Simulation summary

1. gas-phase silylation MoCp2Cl2 + SiH4 → Mo(SiH3)CpCl2 + CpH: r2SCAN-D4//ωB97X-D3(BJ) (remark: not checked against measurements; part of the path wasn't followed, so the barrier may be higher) activation enthalpy ΔH‡ at 298 K for the singlet pathway from isolated reactants 165.1 kJ/mol
2. gas-phase reaction Mo(cyclo[CH2CHCHCHCHCHCH])(CO)2 + Si(CH3)(OSiH3)3 → Mo(cyclo[CH2CHCHCHCHCHCH])(Si(OSiH3)3)(CH3)(CO)2, second reactant: a molecular model of a methyl; surface modeled: a low-k organosilicate: PW6B95-D3(BJ)//ωB97X-D3(BJ) (remark: not checked against measurements) activation enthalpy ΔH‡ at 298 K for the singlet pathway from isolated reactants 3.6 kJ/mol
3. the gas-phase ligand exchange PtH(CH3)2Cp + BH3 → PtH2(CH3)Cp + BH2CH3: PW6B95-D3(BJ)//ωB97X-D3(BJ) (remark: not checked against measurements; a lower saddle may exist) activation enthalpy ΔH‡ at 298 K for the singlet pathway from isolated reactants 56.1 kJ/mol
4. ligand redistribution ZrCl4(g) + GeH4(g) → ZrHCl3(g) + GeH3Cl(g): CCSD(T)//ωB97X-D3(BJ) (remark: not checked against measurements; its basis overbinds saddles with such heavy atoms, so the barrier is probably too low) activation enthalpy ΔH‡ at 298 K for the singlet pathway from isolated reactants 141.4 kJ/mol
5. gas-phase reaction of Ir(Me-amd)(CO) with CH3CH2I by oxidative addition to form Ir(Me-amd)(C2H5)I(CO), Me-amd: N,N'-dimethylacetamidinate: PW6B95-D3(BJ)//ωB97X-D3(BJ) (remark: the same calculation in ωB97M-V missed its lab check on activation energies; backside and radical paths weren't searched) activation enthalpy ΔH‡ at 298 K for the singlet pathway from isolated reactants -58.3 kJ/mol
6. the gas-phase silylation NiCl2 + SiHCl3 → Ni(SiCl3)Cl + HCl: ωB97M-V//ωB97X-D3(BJ) (ωB97X-V for some structures) (remark: not checked against measurements; the saddle lies below the separated products) activation enthalpy ΔH‡ at 298 K for the singlet pathway from isolated reactants 90.7 kJ/mol
7. the gas-phase silylation TaI5 + SiHCl3 → Ta(SiCl3)I4 + HI: PW6B95-D3(BJ)//ωB97X-D3(BJ) (remark: not checked against measurements) activation enthalpy ΔH‡ at 298 K for the singlet pathway from isolated reactants 95.1 kJ/mol
8. the gas-phase oxidative addition Mo(CH2CHCHCH2)2 + CH4 → MoH(CH2CHCHCH2)2(CH3): PW6B95-D3(BJ)//ωB97X-D3(BJ) (remark: the same calculation in ωB97M-V missed its lab check on activation energies) Δ‡H at 298 K (triplet PES, referenced to separated reactants) 107.8 kJ/mol
9. gas-phase protolysis MoO2(acac)2 + HI → MoO2(acac)I + Hacac, Hacac: acetylacetone (enol), acac: acetylacetonate: PW6B95-D3(BJ)//ωB97X-D3(BJ) (remark: the same calculation in ωB97M-V missed its lab check on activation energies) activation enthalpy ΔH‡ at 298 K for the singlet pathway from isolated reactants 46.3 kJ/mol
10. protonolysis reaction In(CH3)3(g) + PH3(g) → In(CH3)2(PH2)(g) + CH4(g): ωB97M-V//ωB97X-D3(BJ) (remark: this method missed its lab check on activation energies) activation enthalpy ΔH‡ at 298 K for the singlet pathway from isolated reactants 116.8 kJ/mol
11. ligand redistribution SnH3(CH3)(g) + SiH4(g) → SnH4(g) + SiH3CH3(g): PBE0-D3(BJ)//ωB97X-D3(BJ) (remark: not checked against measurements) activation enthalpy ΔH‡ at 298 K for the singlet pathway from isolated reactants 254.7 kJ/mol
12. protonolysis reaction SiH2Cl2(g) + PH3(g) → PH2SiH2Cl(g) + HCl(g): PBE0-D3(BJ)//ωB97X-D3(BJ) (remark: the same calculation in ωB97M-V missed its lab check on activation energies) activation enthalpy ΔH‡ at 298 K for the singlet pathway from isolated reactants 124.9 kJ/mol
13. gas-phase protolysis Co(Me-amd)2 + N2H4 → Co(Me-amd)(NH2NH) + HMe-amd, HMe-amd: N,N'-dimethylacetamidine, Me-amd: N,N'-dimethylacetamidinate: PBE0-D3(BJ)//ωB97X-D3(BJ) (remark: the same calculation in ωB97M-V missed its lab check on activation energies; the saddle lies below the separated products) quartet-path enthalpy barrier at 298 K measured from the separated reactants -40.8 kJ/mol
14. ligand redistribution SiHI2CH3(g) + Al(CH3)3(g) → SiI2(CH3)2(g) + AlH(CH3)2(g): PW6B95-D3(BJ)//ωB97X-D3(BJ) (remark: not checked against measurements) activation enthalpy ΔH‡ at 298 K for the singlet pathway from isolated reactants 66.9 kJ/mol
15. the gas-phase protolysis WCl2F4 + HCl → WCl3F3 + HF: ωB97M-V//ωB97X-D3(BJ) (remark: this method missed its lab check on activation energies) activation enthalpy ΔH‡ at 298 K for the singlet pathway from isolated reactants 100.9 kJ/mol
16. gas-phase abstraction Mo((CH3)3CN)2(N(CH3)2)2 + OH → Mo(CH3C(CH2)(CH3)N)((CH3)3CN)(N(CH3)2)2 + H2O: PW6B95-D3(BJ)//ωB97X-D3(BJ) (remark: the same calculation in ωB97M-V missed its lab check on activation energies) doublet TS enthalpy relative to isolated reactants (T = 298 K) -24.2 kJ/mol
17. silylation channel of the gas-phase RuCl4 + SiHCl3 reaction leading to Ru(SiCl3)Cl3 + HCl: ωB97M-V//ωB97X-D3(BJ) (remark: not checked against measurements; a ground state's spin is unsure) activation enthalpy ΔH‡ at 298 K for the singlet pathway from isolated reactants 104.5 kJ/mol
18. protonolysis reaction GeH2(OH)2(g) + H2O(g) → GeH(OH)3(g) + H2(g): CCSD(T)//ωB97X-D3(BJ) (remark: the same calculation in ωB97M-V missed its lab check on activation energies; its basis overbinds saddles with such heavy atoms, so the barrier is probably too low) activation enthalpy ΔH‡ at 298 K for the singlet pathway from isolated reactants 156.7 kJ/mol
19. gas-phase reaction CoCp(CO)2 + SiH(OSiH3)3 → CoH(CO)2 + Si(OSiH3)3(cyclo[CHCHCHCHCH]), second reactant: a molecular model of a hydride; surface modeled: silica: ωB97M-V//ωB97X-D3(BJ) (remark: not checked against measurements; the saddle lies below the separated products) Δ‡H at 298 K (triplet PES, referenced to separated reactants) 123.6 kJ/mol
20. the gas-phase abstraction RuCl2(CO)3 + CH3 → RuCl(CO)3 + CH3Cl: ωB97M-V//ωB97X-D3(BJ) (ωB97X-V for some structures) (remark: this method missed its lab check on activation energies) doublet TS enthalpy relative to isolated reactants (T = 298 K) 11.8 kJ/mol
21. gas-phase oxidative addition MoCp2 + GeH4 → MoH(GeH3)Cp2: PW6B95-D3(BJ)//ωB97X-D3(BJ) (remark: the same calculation in ωB97M-V missed its lab check on activation energies) Δ‡H at 298 K (triplet PES, referenced to separated reactants) 35.5 kJ/mol
22. ligand redistribution TaH2I3(g) + SiH4(g) → TaH3I2(g) + SiH3I(g): PBE0-D3(BJ)//ωB97X-D3(BJ) (remark: not checked against measurements; the saddle lies below the separated products) activation enthalpy ΔH‡ at 298 K for the singlet pathway from isolated reactants 64.4 kJ/mol
23. the gas-phase protolysis MnCp2 + HCl → MnCpCl + CpH: PBE0-D3(BJ)//ωB97X-D3(BJ) (remark: the same calculation in ωB97M-V missed its lab check on activation energies; a ground state's spin is unsure; a lower saddle may exist) activation enthalpy at 298 K (from separated reactants, sextet path) -5.5 kJ/mol
24. gas-phase abstraction pathway from SiF4 + GeH3 to SiF3 + GeH3F: CCSD(T)//ωB97X-D3(BJ) (remark: the same calculation in ωB97M-V missed its lab check on activation energies; its basis overbinds saddles with such heavy atoms, so the barrier is probably too low) doublet TS enthalpy relative to isolated reactants (T = 298 K) 179.5 kJ/mol